Computed values

YIn on SiGe(001) by r²SCAN with HSE06 band edges (remark: this method failed its lab check) → n-SBH 0.19 eV, p-SBH 0.84 eV
CoSi2(001)/Si(001) interface containing a half-occupied Co plane, with Pt substituted for Co, areal density 1.69 × 10¹⁴ cm⁻² by HSE06 (remark: the contact is strongly strained; an idealized interface; the same calculation in r2SCAN failed its lab check) → interface segregation energy with respect to a bulk-like site in CoSi2 -0.15 eV